{"compound": "amorphous InGaZnO₄ with a low mass density of 5.24 g cm⁻³", "system": "Ga atom (with a share of the trapped electrons; neighbours O at 1.88, 1.89 and 1.90 Å; nearest metal Ga at 2.57 Å; 1.6 Å from the defect) at an O vacancy (charge 0; the missing O was bonded to 2 Ga and 2 Zn; nearest metals Ga at 1.5 Å, Ga at 1.6 Å, Zn at 2.5 Å, Zn at 3.3 Å and Zn at 3.6 Å)", "method": "LAK on r2SCAN geometries", "remark": "such values missed their lab check; a learned potential made the glass", "⁷¹Ga NMR quadrupolar coupling parameter C_Q [MHz]": 15.9, "EFG tensor asymmetry": 0.33}
{"compound": "amorphous Ga-Zn-O with Ga:Zn = 1:2", "system": "Ga atom (neighbours O at 1.80, 1.85, 1.85 and 1.87 Å; nearest metal Ga at 2.93 Å; 3.14 Å from the defect) at interstitial H (charge +1; as a hydroxyl; nearest metals Zn at 2.3 Å, Ga at 2.4 Å, Ga at 2.8 Å, Zn at 3.0 Å and Zn at 3.1 Å)", "method": "r²SCAN", "remark": "such values missed their lab check; a learned potential made the glass; includes a lasting rearrangement of the glass; the sign means little, as η is near 1", "⁷¹Ga NMR quadrupolar coupling parameter C_Q [MHz]": 9.1, "EFG tensor asymmetry": 0.93}
{"compound": "amorphous indium gallium zinc oxide with an atomic ratio of In:Ga:Zn = 1:3:6", "system": "Ga atom (with a share of the trapped electrons; neighbours O at 1.82, 1.85 and 2.00 Å; nearest metal Ga at 2.53 Å; 1.67 Å from the defect) at an O vacancy (charge 0; the missing O was bonded to 1 In, 2 Ga and 1 Zn; nearest metals Ga at 1.6 Å, Ga at 1.7 Å, Zn at 1.8 Å, In at 2.8 Å and Ga at 3.2 Å)", "method": "HSE06 on r2SCAN geometries", "remark": "such values missed their lab check; a learned potential made the glass", "⁷¹Ga NMR quadrupolar coupling parameter C_Q [MHz]": 25.1, "EFG tensor asymmetry": 0.81}
{"compound": "amorphous indium gallium zinc oxide with an atomic ratio of In:Ga:Zn = 2:1:1", "system": "Ga atom (bonded to 4 O at 1.80 to 1.93 Å) (the higher in coupling of 2 such), defect-free, melt-quenched sample 6", "method": "HSE06 on r2SCAN geometries", "remark": "such values missed their lab check; a learned potential made the glass", "⁷¹Ga NMR quadrupolar coupling parameter C_Q [MHz]": 25.9}